Computed values

| crystal | symmetry | case | theory | remark | result |
|---|---|---|---|---|---|
| low quartz (silica) | - | Cu substituting for Si, net spin 4 μB at charge +1 and 3 μB at charge 0 | HSE06 | the same atoms are lower as another defect; such values missed their lab check | relaxation energy (charge +1, from the geometry of charge 0) 1.00 eV; Huang Rhys factor (charge +1, from the geometry of charge 0) 28; effective phonon energy (charge +1, along the +1/0 configuration coordinate) 26 meV; relaxation energy (charge 0, from the geometry of charge +1) 1.26 eV; Huang Rhys factor (charge 0, from the geometry of charge +1) 36; effective phonon energy (charge 0, along the +1/0 configuration coordinate) 28 meV |
| beta-silicon nitride | P6₃/m | interstitial O atom complexed with an interstitial H atom, net spin 1 μB at charge -2 and 0 μB at charge -3, in a metastable form at charge -2 | HISS | one charge is never the lowest (negative U); the pair isn't bound at some charges; such values missed their lab check | relaxation energy (charge -2, from the geometry of charge -3) 1.55 eV; Huang Rhys factor (charge -2, from the geometry of charge -3) 24; effective phonon energy (charge -2, along the -2/-3 configuration coordinate) 59 meV; relaxation energy (charge -3, from the geometry of charge -2) 2.04 eV; Huang Rhys factor (charge -3, from the geometry of charge -2) 23; effective phonon energy (charge -3, along the -2/-3 configuration coordinate) 84 meV |
| monoclinic hafnium oxide | P2₁/c | interstitial H atom complexed with C substituting for O, on the O site with 4 Hf neighbours at a mean 2.20 Å, net spin 1 μB at charge 0 and 0 μB at charge -1, in a metastable form at charge 0 | HSE06 | one charge is never the lowest (negative U); such values missed their lab check | relaxation energy (charge 0, from the geometry of charge -1) 1.03 eV; Huang Rhys factor (charge 0, from the geometry of charge -1) 27; effective phonon energy (charge 0, along the 0/-1 configuration coordinate) 32 meV; relaxation energy (charge -1, from the geometry of charge 0) 1.07 eV; Huang Rhys factor (charge -1, from the geometry of charge 0) 27; effective phonon energy (charge -1, along the 0/-1 configuration coordinate) 34 meV |
| 4H-SiC | P63mc | interstitial Rh, net spin 1 μB at charge +2 and 2 μB at charge +1 | r2SCAN | the spin is unsure; such values missed their lab check | relaxation energy (charge +2, from the geometry of charge +1) 0.40 eV; Huang Rhys factor (charge +2, from the geometry of charge +1) 7.7; effective phonon energy (charge +2, along the +2/+1 configuration coordinate) 45 meV; relaxation energy (charge +1, from the geometry of charge +2) 0.37 eV; Huang Rhys factor (charge +1, from the geometry of charge +2) 7.6; effective phonon energy (charge +1, along the +2/+1 configuration coordinate) 41 meV |
| gallium nitride (GaN) | - | Ga on the N site, net spin 0 μB at charge +4 and 1 μB at charge +3 | HISS | one charge is never the lowest (negative U); an unsure charge correction; such values missed their lab check | relaxation energy (charge +4, from the geometry of charge +3) 0.73 eV; Huang Rhys factor (charge +4, from the geometry of charge +3) 23; effective phonon energy (charge +4, along the +4/+3 configuration coordinate) 28 meV; relaxation energy (charge +3, from the geometry of charge +4) 0.78 eV; Huang Rhys factor (charge +3, from the geometry of charge +4) 22; effective phonon energy (charge +3, along the +4/+3 configuration coordinate) 31 meV |
| α-alumina | - | Rh substituting for Al, net spin 1 μB at charge -1 and 2 μB at charge -2 | r2SCAN | such values missed their lab check | relaxation energy (charge -1, from the geometry of charge -2) 1.52 eV; Huang Rhys factor (charge -1, from the geometry of charge -2) 25; effective phonon energy (charge -1, along the -1/-2 configuration coordinate) 54 meV; relaxation energy (charge -2, from the geometry of charge -1) 1.59 eV; Huang Rhys factor (charge -2, from the geometry of charge -1) 28; effective phonon energy (charge -2, along the -1/-2 configuration coordinate) 50 meV |
| silicon (Si) | - | vacancy complexed with Al at a substitutional site, net spin 2 μB at charge -1 and 1 μB at charge -2 | r2SCAN | the spin is unsure; it has rearranged away from the named sites; such values missed their lab check | relaxation energy (charge -1, from the geometry of charge -2) 0.03 eV; Huang Rhys factor (charge -1, from the geometry of charge -2) 1.3; effective phonon energy (charge -1, along the -1/-2 configuration coordinate) 26 meV; relaxation energy (charge -2, from the geometry of charge -1) 0.03 eV; Huang Rhys factor (charge -2, from the geometry of charge -1) 1.2; effective phonon energy (charge -2, along the -1/-2 configuration coordinate) 26 meV |
| monoclinic zirconia | - | Si substituting for Zr, net spin 1 μB at charge +1 and 0 μB at charge 0, in a metastable form at charge +1 | DD-r²SCAN | from an extrapolated curve; such values missed their lab check | relaxation energy (charge +1, from the geometry of charge 0) 1.25 eV; Huang Rhys factor (charge +1, from the geometry of charge 0) 30 |